DFT results

CuIn2Sb2 (space group P21/c), (001) surface, 8.4 Å film | r²SCAN+D4+SOC | electron work function 4.15 eV
intermetallic YCu$_3$Al$_2$ (space group Cmcm, no. 63), neutral aluminum-on-yttrium antisite ($\mathrm{Al_{Y}}$), vs. pure elements, 24 atoms/cell | PBEsol | energy of formation 1.64 eV
intermetallic NbRh$_2$Zn(100) surface (space group I4/mmm, no. 139), film thickness 8.1 Å | r2SCAN | surface energy σ 2.44 J m⁻²
Au3In4Sb2 (space group Immm), (010) surface, 9.4 Å film | mBEEF | theoretical VBM–CBM gap 0.00 eV
thallium palladium selenide Tl$_2$Pd$_3$Se$_4$ (space group Fmmm, no. 69), (110) facet, film thickness 10.8 Å | vdW-DF2 (remark: doubtful: it includes the strain energy of another functional's geometry) | surface energy σ 0.61 J m⁻²
intermetallic Ca$_3$Ag$_2$ (space group P4/mbm, no. 127) | PET-OMAD-S (machine-learned potential) | volume per atom 27.6 Å³/atom
niobium gallium carbide Nb$_3$Ga$_2$C (space group P4$_1$32, no. 213) | HSE06 (remark: doubtful: it includes the strain energy of another functional's geometry) | formation energy per atom -0.58 eV atom⁻¹
Sr2PdNi3Sn4 (space group P-4m2), neutral Sr vacancy, 30-atom cell | HSE06 | density of electronic states g(E) within roughly 0.4 eV on either side of the Fermi level 0.472 states/eV per atom
intermetallic MnFe$_2$Pd$_4$Ni$_5$ (space group P4mm, no. 99), neutral nickel vacancy defect ($\mathrm{Vac_{Ni}}$) (next to 4 Fe and 8 Pd), vs. pure elements, 48 atoms/cell | GAM (remark: doubtful: it includes the strain energy of another functional's geometry) | energy of formation 1.54 eV
aluminum indium oxide AlIn$_3$O$_6$ (space group Cm, no. 8) | MACE-MPA-0 (machine-learned potential) | maximum zone-centre phonon frequency ω$_{max}$ of the modelled cell 671.3 1/cm | E$_{mix}$ (ref. In$_2$O$_3$ and Al$_2$O$_3$, both C2/m) 92.73 meV/atom
MgRh4Se8 (space group F-43m), (001) surface, 5.2 Å film | r²SCAN+SOC | electron work function 5.08 eV
hafnium titanium bismuth antimonide Hf$_2$Ti$_2$BiSb (space group I4mm, no. 107), cadmium at the antimony position ($\mathrm{Cd_{Sb}}$), 1 of 5 replaced | r2SCAN | cell parameter a 3.972 Å | unit-cell parameter c 15.75 Å | average distance from the dopant site to its 9 nearest neighbors 2.857 Å | ΔV$_{atom}$/V$_{atom}$ -0.051 %